Simulation summary

Task: estimate the rev-vdW-DF2 result for the reaction MoH2(EtCp)2* + H* → MoH(EtCp)2* + H2* on Mo(110) precovered with 9.1 H per nm² (1.75 nm² cell) (remark: the barrier may be too high, as the path starts above the reactants' lowest state).
Answer: Mo–H distance in the transition state, breaking bond 2.69 Å, forming H–H bond length in the transition state 1.05 Å, rigid-slab imaginary frequency at the first-order saddle point, given as a positive number 618 cm⁻¹, Bader charge on the adsorbate in the transition state (net) -0.93 e and ZPE correction to the forward barrier -0.04 eV

Q: What does rev-vdW-DF2 give for CH₃OH* → CH₃O* + H* on EtCp-precovered Rh(111) (1.9 EtCp/nm²) (1.57 nm² cell) (remark: this method missed its lab check on clean surfaces' barriers; it binds differently on the clean surface; the clean surface's cell may differ in width)?
A: The ΔE_TS relative to the clean surface (gas-phase reference for both) is 0.00 eV.

Task: estimate the HISS result for interstitial In near the amorphous-SiO₂-on-amorphous-InGaZnO₄ interface (model 2) (0.6 Å into the amorphous SiO2 from interface 1, bonded to 6 O at charge +3, bonded to 6 O at charge +1, Fermi level at the VBM of amorphous InGaZnO4, against tetragonal In) (remark: one site in one model; includes a wider rearrangement of the stack; not converged with the cell's size; a hybrid's energy for a metal is a doubtful reference; not checked against measurements).
Answer: E_form(q = +3) -8.69 eV

Task: estimate the PBEsol on r²SCAN geometries result for Ga interstitial in a-W₆₄B₂₀N₁₆ (relaxed from the largest voids, mean over sites) (remark: not checked against measurements; a learned potential made the glass; the glass settled further at some sites).
Answer: solution energy with respect to elemental bulk Ga 0.38 eV

Task: estimate the LC-ωPBE-D3(BJ)/SMD//B3LYP-D4 result for the aqueous oxidation of the Si-Ge bond of Si(OH)3-GeH3 (a cluster model of SiGe) by H2O2 with F⁻ (3 further explicit waters, etchant at 1 mol/L, its parts already together, multistep oxidation) (remark: this method missed its lab check).
Answer: G_rel of the product complex (25 °C, reference: infinitely separated reactants) -466.9 kJ/mol

Task: estimate the r2SCAN result for an atom of nickel in place of silicon at the coincidence boundary between the Si-terminated (111) face of CoSi₂ and (0001)-oriented β-Si₃N₄ (substituting for Si 2.3 Å from the interface plane, one solute atom per 0.49 nm², matched at 4:1 surface cells, rotated by 0°, Si3N4 strained by -1.2% and -1.2%) (remark: not checked against measurements; an idealized interface, with no sites tried inside the Si3N4; depends on the coverage, as the cell is narrow).
Answer: ΔE_seg from a substitutional site in bulk CoSi₂ (negative = attractive) -0.35 eV

Task: estimate the DD-PBE0 on HSE06 geometries result for the point defect Ru_Al in wurtzite aluminum nitride (charge -2, spin 3/2, about C3v symmetry, nucleus: Ru with 4 N at 2.16 to 2.21 Å, part of the defect and with the most spin).
Answer: site spin magnetisation (Voronoi-cell integration) 2.259 electrons

Task: estimate the r²SCAN with half a core hole result for an O atom (neighbours Ga at 1.82 Å (which has 4 O), Ga at 1.86 Å (4 O), Ga at 2.13 Å (5 O)) in amorphous form of Ga₂O₃ (defect-free, quenched sample 6, rearranged to a lower form, 1 eV broadening, energy scale calibrated to ZnO's measured peak) (remark: such values missed their lab check; a learned potential made the glass).
Answer: photon energy at which the O K-edge absorption cross section first reaches 0.25 Mb 532.09 eV, O K-edge XAS intensity-weighted average energy (IWAE, 528–548 eV) 539.25 eV, O K-edge NEXAFS peak position (1st of 2) 535.3 eV and O K-edge NEXAFS peak energy (2nd peak out of 2) 539.4 eV

Q: What does r²SCAN on r²SCAN+rVV10 geometries give for a surface O atom (bonded to H and Si, and to Ga of the adsorbate; level with the adsorbate-free surface's top heavy atom) beside the adsorbed product of the step O-GaEt2* → O-Ga(CH2CH2)* + C2H6 (earlier: GaEt3 binds at O-H and loses Et as C2H6) on α-cristobalite SiO2(101) with 4.9 single silanols per nm² (coverage 0.61 per nm²) (remark: the product may have lower forms)?
A: The ground-state partial charge on O from Bader analysis is -1.46 e and the atoms-in-molecules (AIM) charge on O with the core vacancy present and its charge counted is -0.91 e.

Q: What does LAK ΔSCF on r²SCAN geometries give for a Ga atom (with a share of the trapped electrons; neighbours O at 1.92, 1.93 and 1.94 Å; nearest metal Zn at 2.56 Å; 1.55 Å from the defect) at an O vacancy (charge 0; the missing O was bonded to 2 Ga and 2 Zn; nearest metals Zn at 1.5 Å, Ga at 1.5 Å, Zn at 2.3 Å, Ga at 2.3 Å and Ga at 3.5 Å) in amorphous 1:3:2 indium-gallium-zinc oxide (remark: not checked against measurements; a learned potential made the glass)?
A: The Ga 2p core-level binding energy shift relative to the Ga average in the defect-free film is -0.58 eV.

Q: What does r²SCAN+rVV10//rev-vdW-DF2 give for adsorbed CHCHCHCHCCH on Hf/N-terminated HfN(100) (remark: the same calculation in rev-vdW-DF2 missed its lab check)?
A: The energy of formation from CH₄(g) and H₂(g) is 6.92 eV.

Task: estimate the transition-state theory on r²SCAN+rVV10 result for a single Hf adatom at a close-packed step of W(110) (remark: this method missed its lab check on barriers; the program warned about an electronic state; the slab's magnetism may be an artefact; the prefactor is assumed, and may be tenfold off).
Answer: step-edge exchange rate per path for adatom descent at 25 °C 5.7e-18 s⁻¹, step-edge exchange rate per path for adatom descent at 100 °C 4.6e-12 s⁻¹, step-edge exchange rate per path for adatom descent at 250 °C 2.5e-05 s⁻¹ and step-edge exchange rate per path for adatom descent at 400 °C 0.13 s⁻¹

Task: estimate the PBEsol result for the point defect Nb_Co in cubic cobalt (Co) in Fm3̄m (remark: the same calculation in RPBE missed its lab check).
Answer: diagonal component of the isotropic elastic dipole tensor, P_11 = P_22 = P_33 (positive for lattice expansion) 7.6 eV

Task: estimate the HSE06 result for the C_Al–Ga_Al complex in corundum (aluminium oxide) (in its lowest form at each charge) (remark: the supercell may bias an open shell's anisotropy; not checked against measurements).
Answer: Fermi level above E_V at which the stable charge state changes between +2 and +1, for a hydrostatic volume change of -1.5% 0.618 eV, Fermi level above E_V at which the stable charge state changes between +2 and +1, for a hydrostatic volume change of +1.5% 0.685 eV, defect level E(+2/+1) − E_v, (001) biaxial strain of -2% 0.525 eV, defect level E(+2/+1) − E_v, (001) biaxial strain of +2% 0.591 eV, Fermi level above E_V at which the stable charge state changes between +2 and +1, for the lowest-energy defect orientation at -1% strain under uniaxial stress along [100] 0.632 eV and Fermi level above E_V at which the stable charge state changes between +2 and +1, for the lowest-energy defect orientation at +1% strain under uniaxial stress along [100] 0.650 eV

Task: estimate the r²SCAN-D4/SMD//B3LYP-D4 result for the aqueous cleavage of the Si-Si bond of SiH3-SiH3 (a cluster model of silicon) by HF (1 further explicit water, etchant at 1 mol/L, direct path with no adduct) (remark: this method missed its lab check; a structure keeps a stray imaginary mode).
Answer: Gibbs free energy of the transition state (Si–F formation, Si–Si cleavage and 2 H transfers) relative to the separated reactants at 25 °C 145.3 kJ/mol

Task: estimate the optB86b-vdW on r²SCAN geometries result for vacancy-mediated platinum diffusion in orthorhombic titanium monosilicide (TiSi) in Pnma (on Si's site, paired with a vacancy of Si, axes b < c < a) (remark: not checked against measurements).
Answer: binding energy of the solute–vacancy pair (positive values mean binding) 0.26 eV

Task: estimate the r²SCAN+rVV10 result for GaN(101̄0):OH,H (one OH per top Ga, one H per top N) + 2.0 HF nm⁻² (0.99 nm² cell) (remark: a rebuilt layer, which a real surface needn't reach; from a provisional projection).
Answer: mean H-O ICOHP for added H bonded to 1 O -9.31 eV and ICOBI-derived mean bond order of H–O bonds formed by added H having 1 O in the first coordination shell 0.74

Q: What does r²SCAN+rVV10 on r²SCAN geometries give for an extra Ir atom in porous organosilicate glass (SiCOH) with two methyl groups to three Si (mean over cells' lowest sites) (remark: not checked against measurements; the glass is a bond-switching model; inside a band)?
A: The (+2/+1) thermodynamic transition level above the valence band edge is -0.55 eV.

Q: What does HISS give for an N vacancy near the interface of Si₃N₄ on the polar faces of Al₀.₂₅Ga₀.₇₅N (1.4 Å into the Al0.25Ga0.75N from interface 1, the metal face, (0001), of Al0.25Ga0.75N against Si3N4) (remark: one site in one model; a metastable level in HSE06; the same calculation in HSE06 missed its lab check)?
A: The ε(+3/+2) − E_VBM, Al₀.₂₅Ga₀.₇₅N is 1.18 eV and the ε(+2/+1) − E_VBM, Al₀.₂₅Ga₀.₇₅N is 0.99 eV.

Task: estimate the r2SCAN result for an In atom (bonded to 4 O; to 6 O without the defect; 3.59 Å from the defect) at an O vacancy holding two H (charge 0; as two H on metals; the missing O was bonded to 2 In and 2 Ga; nearest metals Ga at 1.6 Å, Ga at 1.9 Å, In at 2.9 Å, In at 3.4 Å and In at 3.5 Å) in amorphous 3:2:1 indium-gallium-zinc oxide (remark: not checked against measurements; a learned potential made the glass; includes a lasting rearrangement of the glass; with the core hole its sign may differ).
Answer: initial-state indium 1s core-electron binding energy minus its mean value in the film without defects 0.59 eV and In 1s binding energy shift in the initial-state approximation, relative to the same atom without the defect 0.39 eV

Task: estimate the rev-vdW-DF2 result for the reaction Ru(CH2CHCHCH2)(PhEt)* + O* → Ru(PhEt)* + CH2CHCHCH2O* on Ru(0001) precovered with 7.5 O per nm² (1.59 nm² cell, PhEt: ethylbenzene) (remark: this method missed its lab check on clean surfaces' barriers; the barrier may be far too high, as the path may not begin at the reactant's lowest pose; the clean surface was searched harder than the layer; only an estimate, as no saddle converged; the clean surface's cell may differ in width; the clean surface's value is doubtful; it binds differently on the clean surface).
Answer: ΔE_TS relative to the clean surface (gas-phase reference for both) 1.79 eV

Task: estimate the LAK on r²SCAN geometries result for an O atom (bonded to 2 In and 2 Zn at 1.93 to 2.24 Å) in amorphous In-Ga-Zn oxide (In:Ga:Zn = 5:1:6) (defect-free, quenched sample 5) (remark: such values missed their lab check; a learned potential made the glass).
Answer: ¹⁷O QCC (C_Q) 3.99 MHz

Q: What does HISS give for the V_O + 2H defect close to the β-Ga₂O₃(2̄01)/amorphous Al₂O₃ interface (3.3 Å into the β-Ga2O3 from interface 1) (remark: one site in one model; a metastable level in HSE06; the same calculation in HSE06 missed its lab check)?
A: The (+1/0) charge transition level above the VBM of β-Ga₂O₃ is 3.13 eV.

Q: What does r²SCAN with a full core hole give for an O atom (neighbours Ga at 1.84 Å (which has 4 O), Zn at 1.92 Å (5 O), Zn at 2.02 Å (4 O), Zn at 2.18 Å (4 O)) in amorphous ternary oxide containing gallium and zinc in a mole ratio of 2 to 1 (defect-free, quenched sample 6, 1 eV broadening, energy scale calibrated to ZnO's measured peak) (remark: not checked against measurements; a learned potential made the glass)?
A: The maximum cross-section σ_max of the 1st of 5 O K-edge absorption peaks is 1.05 Mb, the oxygen K-edge photoabsorption cross section at peak 2 of 5 is 0.83 Mb, the O K-edge XANES intensity at the top of peak 3 of 5 (as a cross section) is 0.82 Mb, the O K-edge XAS peak cross-section (peak 4 of 5) is 0.57 Mb and the O K-edge XAS peak cross-section (peak 5 of 5) is 0.40 Mb.

Task: estimate the PBEsol on r²SCAN+rVV10 geometries result for (0001)-oriented wurtzite-type ZnO between Co(0001) electrodes at zero bias (8 cation planes thick, hcp Co strained to fit the film, abrupt single-domain model) (remark: the same calculation in HSE06 missed its lab check; an electrode reconstructed; carriers spilled into the film in r2SCAN+rVV10, so barriers and fields reflect a pinned band edge, not the interface).
Answer: E_C − E_F at the interface that the polarisation points away from -0.76 eV, Schottky barrier for electrons Φ_Bn (P toward the contact) -0.04 eV, p-type Schottky barrier with polarisation pointing away from the interface 1.46 eV and hole SBH at the interface on the head side of the polarization vector 0.75 eV

Q: What does r2SCAN give for a Ga atom (bonded to 4 O; 3.73 Å from the defect) at an O vacancy (charge +2; the missing O was bonded to 2 In and 2 Zn; nearest metals Zn at 2.2 Å, In at 2.5 Å, Zn at 2.6 Å, In at 2.7 Å and Zn at 3.6 Å) in amorphous 3:1:1 indium-gallium-zinc oxide (remark: not checked against measurements; a learned potential made the glass; without the cell's charged background, about 0.2 eV higher per unit of positive charge; with the core hole its sign may differ)?
A: The initial-state gallium 1s core-electron binding energy minus its mean value in the film without defects is 0.23 eV and the Ga 1s binding energy shift in the initial-state approximation, relative to the same atom without the defect is 0.03 eV.

Q: What does r²SCAN+rVV10 give for a free-standing (201) film of 8 cation layers cut from antipolar orthorhombic (Pbca) Hf0.5Zr0.5O2 (indexed on a 10.0 × 5.2 × 5.1 Å cell, Hf and Zr in alternate planes, with 6 H2O taken up on each face per 75 Å² cell) (remark: not checked against measurements; some molecules are loosely bound and turn easily; sensitive to the arrangement of H)?
A: The cation layer 1 effective coordination number (layers numbered from the higher-vacuum-level side) is 6.3, the cation layer 2 effective coordination number (layers numbered from the higher-vacuum-level side) is 6.9, the cation layer 3 effective coordination number (layers numbered from the higher-vacuum-level side) is 6.8, the cation layer 4 effective coordination number (layers numbered from the higher-vacuum-level side) is 6.8, the cation layer 5 effective coordination number (layers numbered from the higher-vacuum-level side) is 6.8 and the cation layer 6 effective coordination number (layers numbered from the higher-vacuum-level side) is 6.8.

Q: What does r²SCAN+rVV10//rev-vdW-DF2 give for the reaction SiH3CH3* → CH3* + SiH3* on Ru/Si-terminated CsCl-type RuSi(110) precovered with 6.2 CO per nm² (0.97 nm² cell) (remark: not checked against measurements; it may split as it lands; the surface itself rearranges)?
A: The reaction energy E_rxn, non-interacting separate adsorbates is 0.13 eV.

Task: estimate the HSE06 result for an O monovacancy close to the am-SiO₂/beta-Ga₂O₃(2̄01) heterointerface (1.7 Å into the β-Ga2O3 from interface 2, at a site bonded to 3 Ga) (remark: one site in one model; a metastable level; a nearby site is lower; a lower state of another sort isn't counted; includes a wider rearrangement of the stack; not converged with the cell's size; this method missed its lab check; includes rebonding).
Answer: vertical level above valence band of β-Ga2O3 (charge +1 to +2) 1.23 eV, E_rel (q: +1 → +2, after the vertical transition) 1.76 eV and ΔQ between the relaxed geometries of charge states +2 and +1 12.3 amu^½ Å

Q: What does r²SCAN ΔSCF on HSE06 geometries give for a Ga atom (bonded to 4 N at 1.93 to 1.96 Å; 2.4 Å from the defect's centre; 3.5 Å into the GaN from the interface at the Ga face (0001) of GaN) at interstitial H (charge +1; 5.0 Å into the GaN from the interface at the Ga face (0001) of GaN) in a stack of commensurately strained Al₀.₂₅Ga₀.₇₅N on (0001) GaN (remark: atoms' shifts narrowly missed their lab check; one small model of the interface; the alloy is an ordered stand-in)?
A: The Ga 2p core-level shift relative to the same atom in the defect-free structure is 0.40 eV.

Task: estimate the r2SCAN result for an O atom (bonded to 4 In; 3.28 Å from the defect) at interstitial H (charge +1; as a hydroxyl; nearest metals In at 2.7 Å, Zn at 2.7 Å, In at 2.8 Å, In at 2.9 Å and In at 3.2 Å) in amorphous ternary oxide containing indium and zinc in a mole ratio of 5 to 1 (remark: such values missed their lab check; a learned potential made the glass; includes a lasting rearrangement of the glass).
Answer: ¹⁷O QCC (C_Q) -2.22 MHz and quadrupole asymmetry parameter η 0.48

Task: estimate the r²SCAN+rVV10 result for the Mo(110)/w-Al₀.₆₇Sc₀.₃₃N(0001)/Mo(110) capacitor in short circuit (8 cation planes thick, ordered alloy with zigzag chains of the rarer cation, bcc Mo strained to fit the film, abrupt single-domain model, with 1 N removed and 1 O added for each outermost cation at its top interface, polarized toward the top interface, planes counted from the interface that the polarization points away from) (remark: not checked against measurements).
Answer: local density of states at the Fermi energy in cation plane 1 0.043 per eV per cation, local density of states at the Fermi energy in cation plane 2 0.0050 per eV per cation, local density of states at the Fermi energy in cation plane 3 0.00068 per eV per cation, local density of states at the Fermi energy in cation plane 4 0.00010 per eV per cation, local density of states at the Fermi energy in cation plane 5 8.7e-05 per eV per cation and local density of states at the Fermi energy in cation plane 6 0.00040 per eV per cation